Calculated properties

Task: estimate the BEEF-vdW result for monoclinic Zr2CoRuSi2 [C2/m] (remark: doubtful: it includes the strain energy of another functional's geometry).
Answer: ZrCoSi–ZrRuSi mixing energy (Cmcm endmembers as reference) -8.995 meV atom⁻¹